Calculated properties

We ran mTASK on PbCd4S5 (Imm2) and found that its CBM effective mass is 0.51 m₀. We ran DFT (r2SCAN) on Sr3Al2O6 (I4/mmm) (biaxial ε∥ = -2.4%, (100) plane) and found that its CBM effective mass is 0.64 m₀.